Computed values

Within HSE06, Bi substituting for Sn in Cu2HgSnTe4 (I-42m) (1 in 4) (remark: doubtful: it includes the strain energy of another functional's geometry) is found to have an energy of substitution of 0.92 eV.
A (110) film of La-Y-In-Ga compound LaYInGa (approx. thickness 8 Å, Tl instead of the outermost In) was studied in MGGAC, where its N(E) within ~0.2 eV of E<sub>F</sub> equals 1.011 states/eV per atom.
orthorhombic CsRbNp<sub>2</sub>Cu<sub>2</sub>S<sub>6</sub> (Amm2, no. 38) was studied in r²SCAN (remark: doubtful: it includes the strain energy of another functional's geometry), where its energy relative to the composition-weighted average of CsNpCuS<sub>3</sub> and RbNpCuS<sub>3</sub> in their Cmcm forms equals 2.561 meV atom⁻¹.
The (10-10) face of rhombohedral Fe-Pt-Ni compound Fe<sub>2</sub>PtNi (R-3m, no. 166) (6.8 Å thin film) was studied in r²SCAN, where its net spin moment equals 1.80 Bohr magnetons per atom.